{"compound": "CO3Zr8", "space_group": "C2/m, No. 12", "method": "r2SCAN", "mean atomic volume [A^3/atom]": 16.4}